When a neutral missing zinc atom in rhombohedral ordered Mg0.5Zn0.5O [R-3m] (supercell of 28 atoms) is calculated with PBEsol (remark: doubtful: the moment doesn't fit the electron count, so bands are partly filled on this k-mesh), the total magnetic moment per cell is 1.846 Bohr magnetons and the largest on-site spin moment is 0.126 Bohr magnetons.
We ran PBE on an antimony substitutional on selenium (site 3 of 3) in monoclinic ordered CdSe0.5Te0.5 [Cm] (Sb doping level: 16.7%) (remark: doubtful) and found that its total magnetic moment per cell is 0.192 Bohr magnetons and its largest on-site spin moment is 0.037 Bohr magnetons.
When an aluminum substitutional on carbon in buetschliite (CaK2C2O6) (Al doping level: 12.5%) is calculated with r2SCAN (remark: doubtful: the moment doesn't fit the electron count, so bands are partly filled on this k-mesh), the total magnetic moment per cell is 0.890 Bohr magnetons and the largest on-site spin moment is 0.149 Bohr magnetons.
We ran PBE+D4 on a neutral missing bismuth atom in tetragonal Bi2LuO4Cl [P4/mmm] (supercell of 32 atoms) (remark: doubtful) and found that its total magnetic moment per cell is 1.857 Bohr magnetons and its largest on-site spin moment is 0.199 Bohr magnetons.